[r²SCAN+rVV10] Rh(111) (clean surface), O atom (bonded to 3 Rh of the surface) of the adsorbed product of the step OMe* → O* + CH3* (earlier: OMe is adsorbed alone), coverage 1.01 per nm² (remark: the product may have lower forms): shortest O–Rh bond length to the surface = 1.98 Å, max. O-Rh bond length (adsorbate-substrate) = 1.99 Å, vertical position with respect to the top non-H surface atom prior to adsorption = 1.3 Å